Simulation summary

| formula | symmetry | functional | depth of the opposite-spin VBM below the overall VBM [eV] | opposite-spin conduction band edge above the CBM [eV] |
|---|---|---|---|---|
| CsFe<sub>3</sub>(SeO<sub>3</sub>)<sub>2</sub>F<sub>6</sub> | P-3m1, no. 164 | r²SCAN+U | 0.18 | 0.17 |